{"formula": "Nb3SeTe8", "sg": "C2/m", "case": "+3.38% shear strain between [100] and [010]", "xc": "HSE06+D3(BJ)", "mean density of states in a window of roughly ±0.4 eV centred on E_F [states/eV per atom]": 0.443, "energy relative to the unstrained structure [meV per atom]": 2.183, "shear stress [GPa]": 0.803}
{"formula": "tetragonal Mg4CuSi", "sg": "I422", "xc": "DFT (r2SCAN)", "product of resistivity and electron mean free path along the c direction [10⁻¹⁶ Ω m²]": 12.18}